Crystal & System & Functional & Total energy per atom referenced to zero strain [meV per atom] & in-plane uniaxial stress (+ tensile, − compressive) [N/m] \\
\hline
NbS2 & sheet, +2% uniaxial strain in its plane, at right angles to a shortest lattice vector, other dimensions held & PET-OMat-S (machine-learned potential) & 3.253 & 1.507 \\